Computed values

compound	symmetry	method	result
Ca2Pd5Au2In intermetallic	P4/mbm, #127	DFT-r2SCAN	electrons per atom (filled shells, In 5p) 2.1; band centre from the Fermi level (filled shells, In 5p) -2.89 eV
Ba2Pd3CuGa4 intermetallic	P-4m2, #115	DFT-r2SCAN	electrons per atom (filled shells, Ga 4s) 1.4; band centre from the Fermi level (filled shells, Ga 4s) -6.14 eV; electrons per atom (filled shells, Ga 4p) 2.3; band centre from the Fermi level (filled shells, Ga 4p) -2.54 eV
Mg8IrSn2 intermetallic	Immm, #71	DFT-r2SCAN	electrons per atom (filled shells, Ir 5d) 8.8; band centre from the Fermi level (filled shells, Ir 5d) -2.42 eV; electrons per atom (filled shells, Sn 5s) 1.8; band centre from the Fermi level (filled shells, Sn 5s) -7.72 eV; electrons per atom (filled shells, Sn 5p) 4.4; band centre from the Fermi level (filled shells, Sn 5p) -2.79 eV
silica	Cmce, #64	DFT-r2SCAN	electrons per atom (filled shells, Si 3p) 0.9; band centre from the valence band top (filled shells, Si 3p) -4.78 eV; electrons per atom (filled shells, O 2p) 5.2; band centre from the valence band top (filled shells, O 2p) -2.88 eV
sodium titanium sulfide (Na5Ti2S6)	C2/c, #15	DFT-r2SCAN	electrons per atom (filled shells, Ti 3d) 2.7; band centre from the valence band top (filled shells, Ti 3d) -2.79 eV; electrons per atom (filled shells, S 3p) 5.0; band centre from the valence band top (filled shells, S 3p) -2.78 eV
CaLa2Cr2Ti2O12	C2	r2SCAN+U	electrons per atom (filled shells, La 5d) 1.1; band centre from the valence band top (filled shells, La 5d) -3.28 eV; electrons per atom (filled shells, La 4f) 0.2; band centre from the valence band top (filled shells, La 4f) -2.19 eV; electrons per atom (filled shells, Cr 3d) 3.9; band centre from the valence band top (filled shells, Cr 3d) -3.15 eV
MgCoRhAl intermetallic	F-43m, #216	DFT-r2SCAN	electrons per atom (filled shells, Co 3d) 8.0; band centre from the Fermi level (filled shells, Co 3d) -1.71 eV; electrons per atom (filled shells, Rh 4d) 8.7; band centre from the Fermi level (filled shells, Rh 4d) -2.65 eV; electrons per atom (filled shells, Al 3p) 2.6; band centre from the Fermi level (filled shells, Al 3p) -3.35 eV
neptunium rhodium germanide (NpRh2Ge2)	I4/mmm, #139	DFT-r2SCAN	electrons per atom (filled shells, Ge 4s) 1.3; band centre from the Fermi level (filled shells, Ge 4s) -9.56 eV; electrons per atom (filled shells, Ge 4p) 2.7; band centre from the Fermi level (filled shells, Ge 4p) -3.82 eV